Calculated properties

Q: What does BEEF-vdW give for Sb2TeSe2 (C2/m, #12) (remark: doubtful: the gap is so narrow that the bands may be inverted)?
A: The conduction-band effective mass is 0.12 m₀.

Task: estimate the LDA result for a (100) slab of Mg2C3 (C2/m, #12) (film thickness 9.3 Å) (remark: doubtful: it includes the strain energy of another functional's geometry).
Answer: surface energy per unit area 2.0 J/m^2

As measured, undoped GaLaO3 (orthorhombic perovskite, Pnma) has a band gap of 4.4 eV.
Q: What does HSE give for S_O (site 2 of 2) in orthorhombic GaLaO3 (Pnma, #62) (1/24 substitution)?
A: The calculated largest gap near EF is 4.535 eV and the calculated electronic gap between occupied and empty levels is 4.535 eV.

Task: estimate the r²SCAN result for a (100) slab of V2O3 (C2/m, #12) (film thickness 9.9 Å).
Answer: mean distance to the closest neighbouring atom 1.901 angstrom, distance between the top and bottom atomic planes of the slab 9.238 angstrom and minimum nearest-neighbour distance 1.772 angstrom

Task: estimate the r²SCAN result for NiCo3 (I4/mmm, #139).
Answer: lowest optical phonon frequency at Γ (imaginary shown as negative) 197.5 cm^-1

Q: What does HSE give for the (100) surface of Zr4TiIn3 (I4/mmm) (4.3 Å film)?
A: The N(E) within ~0.2 eV of EF is 0.871 states/eV per atom.

Q: What does GGA-PBEsol give for Ni3Pt3Mo (P63/m, #176)?
A: The atomic volume is 13 A^3/atom.

Task: estimate the GGA-PBEsol result for Al2InGaN4 (I-4).
Answer: VRH shear modulus G 95.56 GPa, VRH Young's modulus 243.6 GPa, enthalpy of mixing ΔH_mix from the I-42m end members In3GaN4 and Al3GaN4 18.16 meV per atom, Poisson's ratio from the Hill-averaged bulk and shear moduli 0.274, Vickers hardness predicted by an empirical model 14.43 GPa and speed of sound (longitudinal, polycrystalline) 7.698 km/s

Q: What does r²SCAN give for V_Te⁰ (4-fold site) in Bi2Sr2O2Te3 (C2/m, #12) (27-atom supercell)?
A: The calculated largest gap near EF is 0.845 eV and the calculated electronic gap between occupied and empty levels is 0.845 eV.

Q: What does GGA-PBEsol give for H_i⁰ in ZnCoSc (P31m, #157) (27-atom supercell)?
A: The maximum host-atom displacement is 0.067 angstrom.

Task: estimate the GGA-PBEsol result for W2VGe3Si3 (I4mm, #107).
Answer: incompressibility 195 GPa

Q: What does GAM give for Zn2MgSrGe2 (P-3m1, #164) (remark: doubtful: it includes the strain energy of another functional's geometry)?
A: The E_form is 0.0 eV/atom.

Q: What does N12 give for a sheet of In2HfSe3 (P21/m) (2 layers)?
A: The CBM depth below vacuum is 3.4 eV.

Task: estimate the HSE result for a (11-20) slab of ZrLa2CaO6 (R-3, #148) (film thickness 11.9 Å).
Answer: calculated minimum vertical band gap 4.854 eV

Q: What does GGA-PBEsol give for SrBi2O4 (C2/m)?
A: The calculated largest gap near EF is 2.548 eV and the calculated electronic gap between occupied and empty levels is 2.548 eV.

Q: What does rSCAN give for a (0001) slab of hcp Hf (P63/mmc, #194) (film thickness 10.0 Å)?
A: The N(E) within ~0.2 eV of EF is 1.229 states/eV per atom.